Computed values

We ran r2SCAN ΔSCF on a Ga atom (neighbours O at 1.83, 1.83, 1.92 and 2.02 Å; nearest metal Zn at 2.89 Å; 2.49 Å from the defect) at an O vacancy (charge +2; the missing O was bonded to 1 In and 3 Ga; nearest metals Ga at 2.2 Å, In at 2.3 Å, Ga at 2.5 Å, Ga at 2.6 Å and Ga at 3.0 Å) in non-crystalline In–Ga–Zn oxide with [In]:[Ga]:[Zn] = 1:3:2 (remark: not checked against measurements; a learned potential made the glass; without the cell's charged background, about 0.2 eV higher per unit of positive charge) and found that its Ga 2p core-level binding energy shift relative to the Ga average in the defect-free film is 0.55 eV.
When an isolated pair of neutral B and Mn atoms (lowest electronic state found) is calculated with scalar-relativistic r2SCAN, the highest occupied molecular orbital energy at a separation of 0.1 Å is -5.13 eV, the highest occupied molecular orbital energy at a separation of 0.125 Å is -5.19 eV, the highest occupied molecular orbital energy at a separation of 0.15 Å is -5.26 eV, the highest occupied molecular orbital energy at a separation of 0.2 Å is -5.34 eV, the highest occupied molecular orbital energy at a separation of 0.25 Å is -5.42 eV and the highest occupied molecular orbital energy at a separation of 0.3 Å is -4.45 eV.
When CH₃CCH on Al/Co-terminated CoAl(110) is calculated with detailed balance with unit sticking on rev-vdW-DF2 (remark: this method missed its lab check on binding energies), the log10 k_des (s⁻¹) at 200 °C is -12.9, the log10 k_des (s⁻¹) at 300 °C is -7.6 and the log10 k_des (s⁻¹) at 400 °C is -3.9.
When CCHCHCCHO(a) → CCHCHC(a) + HCO(a) on the iridium (111) surface is calculated with rev-vdW-DF2 (remark: this method missed its lab check), the forward barrier Ea,fwd, referenced to the adsorbed reactant is 0.66 eV.
When the Ni + Bi system (two neutral atoms in free space) (screened-to-unscreened ratio of the internuclear potential, for the lowest state found) is calculated with scalar-relativistic r2SCAN (remark: not checked against measurements), the screening function of the repulsive pair potential at 0.8 Å is 0.0121 and the screening function of the repulsive pair potential at 0.9 Å is 0.00838.
When tetragonal (P42/nmc) HfO2 with Nd on 18.8% of the cation sites and compensating vacancies on 4.69% of the O sites (stress-free, one quasi-random Hf26Nd6O61 cell) is calculated with r2SCAN+rVV10 (remark: the tetragonal cell is distorted, and is tetragonal only on average; nearer to cubic than to tetragonal), the cell volume normalized per cation site is 34.38 Å3.
We ran RPBE//rev-vdW-DF2 on the reaction HCO* → CO* + H* on Co(0001) (remark: the saddle is mainly another motion than the bond's breaking) and found that its forward barrier Ea,fwd, referenced to the adsorbed reactant is 0.15 eV.
We ran LAK on r2SCAN geometries on a Ga atom (with a share of the trapped electrons; neighbours O at 1.85, 1.90 and 1.90 Å; nearest metal Ga at 2.58 Å; 1.67 Å from the defect) at an O vacancy (charge 0; the missing O was bonded to 3 Ga; nearest metals Ga at 1.5 Å, Ga at 1.7 Å, Ga at 2.2 Å, Ga at 3.3 Å and Ga at 3.5 Å) in amorphous Ga2O3 (remark: such values missed their lab check; a learned potential made the glass) and found that its ⁷¹Ga quadrupolar coupling constant C_Q is 17.2 MHz and its η (EFG) is 0.77.
When gaseous FeCpCl(CO)2 (name: dicarbonylchloro(cyclopentadienyl)iron) is calculated with ωB97X-D3(BJ), the shortest center-to-ligand Fe-C distance is 1.803 Å, the longest Fe–C distance from the central atom to a ligand is 2.113 Å, the distance between Fe and Cl is 2.265 Å, the θ_C-Fe-C is 96 deg, the θ(C–Fe–Cl) is 87 deg and the C–Fe–Ct angle (Ct = cyclopentadienyl centroid) is 126 deg.
We ran HSE06 + transition-state theory with a kT/h prefactor on a Si dangling bond (backed by two Si and one Ge, a model of the Pb1 centre) near the interface of SiO₂ on Si₀.₇₅Ge₀.₂₅(001) with the in-plane lattice parameter of the Si₀.₇₅Ge₀.₂₅ fixed to that of Si (1.0 Å into the Si0.75Ge0.25 from interface 1, total charge 0, reaction: Si• + H2 → Si-H + H) (remark: one path at one site in one model; this method missed its lab check) and found that its common logarithm of the forward rate coefficient in s⁻¹, with zero-point correction, at 125 °C is -0.9, its common logarithm of the forward rate coefficient in s⁻¹, with zero-point correction, at 400 °C is 5.0, its log10 of the ZPE-corrected reverse rate constant in s⁻¹ at 125 °C is 10.8 and its log10 of the ZPE-corrected reverse rate constant in s⁻¹ at 400 °C is 11.9.
We ran HISS on the H-vacancy pair (Hᵢ–v_O) in bixbyite In₂O₃ (total spin moment of 1 μB in the +2 charge state and 0 μB in the +1 charge state, with a metastable structure in the +1 charge state) (remark: one charge is never the lowest (negative U); the pair isn't bound at some charges; such values missed their lab check) and found that its vertical electron photoionization energy of the defect in charge state +1 is 1.26 eV.
When a vacancy of Ge next to a vacancy of Si in zinc-blende SiGe (F-43m) (an ordered alloy, charge -2, spin 1, about Cs symmetry, nucleus: Si with 3 Ge at 2.47 to 2.62 Å and 2 Si at 2.77 to 2.79 Å, 4.33 Å from the atom with the most spin) is calculated with PBEsol on HSE06 geometries (remark: not a gapped ground state in this method), the spin density integrated over the atom's Voronoi cell is 0.045 electrons.
We ran LAK on ZrIn₃ intermetallic (I4/mmm, No. 139) (r²SCAN geometry) and found that its resistivity–mean free path product for transport along a, constant-λ approximation is 19.0 ×10⁻¹⁶ Ω m², its resistivity–mean free path product for transport along c, constant-λ approximation is 43.3 ×10⁻¹⁶ Ω m² and its ρλ (constant λ, from direction-averaged σ) is 23.3 ×10⁻¹⁶ Ω m².
When perovskite CaTiO3 with 2 Sn for Ti in 8 formula units (one quasi-random cell, stress-free, space group P21, pseudocubic axes a ≤ b ≤ c, single domain at 0 K and fixed strain) is calculated with DFT-LDA (remark: the same calculation in r2SCAN+rVV10 missed its lab check; functionals disagree over twofold along one direction; the cell is polar, so this may be a frozen ferroelectric's response; r2SCAN+rVV10 overestimates undoped CaTiO3's permittivity), the lowest principal static dielectric constant is 164, the median eigenvalue of the static permittivity tensor εs is 202 and the highest principal value of the static permittivity tensor is 403.
We ran PBE0-D3(BJ)//ωB97X-D3(BJ) on the gas-phase dissociative ionization e⁻ + SnCl2(OEt) → SnCl2 + OEt⁺ (rearranged) + 2 e⁻ (remark: not checked against measurements) and found that its thermodynamic energy threshold E_thr at 0 K is 7.64 eV.
We ran RPBE + defect scattering theory on Cl replacing Si in molybdenum silicide MoSi₂ (I4/mmm, No. 139) (remark: not checked against measurements; only the initial slope, as a whole at.% may add far less) and found that its direction-averaged residual resistivity per atomic percent in the dilute limit is 154 μΩ cm per at.%.
We ran r2SCAN+rVV10 on the reaction Ru(tmm)(CO)3 → Ru(tmm)(CO)3* (between the inhibitors; Ru(tmm)(CO)3 = tricarbonyl(trimethylenemethane)ruthenium) at a full inhibitor layer of ethanol (bound by EtOH → C2H5O* + ½ H2; 5.7 per nm²), less one molecule per cell, on bare Ru(0001) (1.57 nm² cell) (remark: not checked against measurements; the inhibitors move aside, over an unknown barrier) and found that its energy change of reaction from isolated reactants to adsorbed products is -2.08 eV.
When the band of the Si-O stretch of OH bonded to Si (mixed with the motion of the slab's own bonds; one mode per cell) at the reacting site before the step O-H* + O-SiCl3* → (O)2SiCl2* + HCl (earlier: SiCl4 binds at O-H and loses Cl as HCl) on a-SiO₂ surface at a coverage of 4.1 OH/nm² (lateral cell size 1.5 nm²) is calculated with r2SCAN+rVV10 (remark: one small patch, and a learned potential made the glass), the mean bond length ⟨r⟩ of the stretching bonds is 1.628 Å, the longitudinal interatomic force constant (Cartesian IFC) of the bond is 26.3 eV/Å² and the contribution of the assigned motion to the band is 74 %.
When an O atom (of a hydroxyl; neighbours In at 2.06 Å (which has 4 O), In at 2.30 Å (5 O); H at 0.968 Å; 0.97 Å from the defect) at interstitial H (charge +1; as a hydroxyl; nearest metals In at 2.6 Å, In at 2.6 Å, Zn at 3.7 Å, Zn at 3.7 Å and Zn at 3.8 Å) in low-density a-InGaZnO₄ (ρ = 4.75 g/cm³) (spectrum broadened by 1 eV, photon energies calibrated using the experimental ZnO peak) is calculated with r2SCAN with a full core hole (remark: such values missed their lab check; a learned potential made the glass), the rising-edge energy at 0.25 Mb in the O K-edge absorption spectrum is 532.27 eV, the intensity-weighted mean energy of the O K-edge absorption (528–548 eV) is 539.20 eV, the O K-edge NEXAFS peak position (1st of 3) is 535.3 eV, the hν at the 2nd of 3 O K-edge absorption maxima is 539.9 eV and the O K-edge photoabsorption peak location (no. 3 of 3) is 547.1 eV.
When BO adsorbed on Al-terminated Al3Ta(110) is calculated with RPBE//rev-vdW-DF2 (remark: the same calculation in rev-vdW-DF2 missed its lab check), the formation energy E_f with respect to gaseous BH₃, H₂O and H₂ is -1.30 eV.
When the reaction O-H* + MoO2Cl2 → O-MoO2Cl* + HCl at a full inhibitor layer of butylphosphonic acid (bound by BuPO3H2 + OH* → PC4H10O3* + H2O; 3.3 per nm²) on amorphous HfO₂ with 6.7×10¹⁴ OH/cm² (surface cell area 1.19 nm², p = 10 Pa) is calculated with transition-state theory on optB88-vdW//r2SCAN+rVV10 (remark: not checked against measurements; one patch of a glass that a learned potential made; with estimated vibrations), the log10 of net reaction events per site per second at 250 °C, disregarding competing reactions is -2.1, the log10 of net reaction events per site per second at 400 °C, disregarding competing reactions is -1.8 and the log10 of net reaction events per site per second at 550 °C, disregarding competing reactions is -1.6.
When N-doped amorphous In-Zn-O (one N_O, In:Zn = 5:1) (at an O site with original In–O bond lengths of 2.06, 2.13 and 2.24 Å, EF at the CBM, referenced to ½N₂ and ½O₂) is calculated with r²SCAN (remark: a learned potential made the glass; not checked against measurements, and a related check on crystals missed; one site in one model; includes a lasting rearrangement of the glass), the E_form, charge state +1 is 4.11 eV.
When SiCl4 adsorbed on bare zinc-blende ZnS(110) (coverage 0.82 per nm², reacted: split into SiCl3 (on S and Zn) and Cl (on Zn), 1 Si-Cl bond opened) is calculated with rev-vdW-DF2//r2SCAN+rVV10 (remark: the same calculation in r2SCAN+rVV10 missed its lab check; other products may be lower), the adsorption energy of the reacted state relative to the gas-phase molecule (negative if exothermic) is -0.55 eV.
We ran r2SCAN+rVV10//rev-vdW-DF2 on O₂* dissociation to 2 O* on acac/Rh(111) at 1.9 acac/nm² (1.57 nm² cell, acac: acetylacetonate) (remark: the same calculation in rev-vdW-DF2 missed its lab check on clean surfaces' barriers; the slab's lower magnetic state isn't used; the clean surface's value is doubtful; the clean surface's cell may differ in width) and found that its transition-state energy relative to that on the clean surface, both referenced to the gas phase is -0.08 eV.
We ran r²SCAN on interstitial Na in B4C (Cm) (remark: this charge state isn't settled) and found that its nearest-neighbour Na–B distance, charge state -1 is 2.00 Å.
When a Ga atom (bonded to 5 O; 2.42 Å from the defect) at interstitial H (charge +1; as a hydroxyl; nearest metals Ga at 2.4 Å, Ga at 2.6 Å, In at 2.6 Å, Ga at 2.8 Å and Ga at 2.9 Å) in non-crystalline In–Ga–Zn oxide with [In]:[Ga]:[Zn] = 1:4:1 is calculated with HSE06 on r2SCAN geometries (remark: such values missed their lab check; a learned potential made the glass; includes a lasting rearrangement of the glass), the ⁷¹Ga quadrupolar coupling constant C_Q is 16.6 MHz.
When an O atom (bonded to 2 In and 1 Ga; 3.45 Å from the defect) at interstitial H (charge -1; as a hydroxyl; nearest metals In at 2.5 Å, In at 2.7 Å, Zn at 2.8 Å, Zn at 2.8 Å and In at 2.9 Å) in amorphous In-Ga-Zn oxide (In:Ga:Zn = 2:1:1) is calculated with HSE06 on r2SCAN geometries (remark: such values missed their lab check; a learned potential made the glass; the structure isn't a minimum in HSE06; metals trap two of the electrons, and in HSE06 such forms are almost never as stable as charge +1; includes a lasting rearrangement of the glass), the oxygen-17 quadrupolar coupling C_Q is 5.24 MHz.
When the reaction O-H* + MoOF4 → O-MoOF3* + HF on β-Si₃N₄(0001) with surface group densities of 6.0 nm⁻² (OH) and 6.0 nm⁻² (NH) (lateral cell area: 1.50 nm²) is calculated with r2SCAN+rVV10 (remark: not checked against measurements; the slab has a lower form), the reaction energy including product desorption, relative to the separated reactants is -0.32 eV.
We ran transition-state theory on rev-vdW-DF2//r2SCAN+rVV10 on the reaction GeH4(g) → GeH3* + H* (dissociative adsorption) at the two atoms of one dimer (bare Ge and bare Ge) on clean Si₀.₇₅Ge₀.₂₅(001)-(2×1), coherently strained to the Si lattice constant (−1.0%) (2.36 nm² slab cell) (remark: r2SCAN+rVV10 missed its lab check on barriers; one random arrangement of the alloy) and found that its log10 k (s⁻¹) for barrier crossing from the adsorbed state, 800 °C is 9.2 and its log10 k (s⁻¹) for barrier crossing from the adsorbed state, 1000 °C is 9.7.
When the gas-phase dissociative electron attachment e⁻ + Al(OAc) → Al⁻ + OAc is calculated with B2GP-PLYP-D3(BJ)//ωB97X-D3(BJ) (remark: not checked against measurements), the thermodynamic energy threshold E_thr at 0 K is 5.00 eV.
When 180° domain wall on (010) in ferroelectric orthorhombic Pca2_1 Hf₀.₅Zr₀.₅O₂ with H substituted for O at the wall (wall propagation by O passage through the cation plane, tetragonal mode flipped with zero polar-layer shift (local Pbca stacking), (001)-layered cations, defect charge +1, 3-fold O site at (0.25, 0.75, 0.25) of the nonpolar prototype cell, areal defect density 1/(53 Å²)) is calculated with r2SCAN+rVV10 (remark: not checked against measurements), the activation energy for motion of an equal area of pristine domain wall is 0.743 eV.
We ran r2SCAN on HSE06 geometries on the vacancy-vacancy pair (v_Si–v_Si) in Si (charge +1, spin 1/2, about C2h symmetry, nucleus: Si with 4 Si at 2.36 Å, 5.88 Å from the atom with the most spin, mean of 2 alike) (remark: the ground state is unsure; not the lowest state that a search found; the isotropic part lacks core polarization) and found that its isotropic hyperfine interaction with the ²⁹Si nucleus is -10.5 MHz and its ²⁹Si anisotropic hyperfine parameter b (with A∥ = a + 2b) is -1.04 MHz.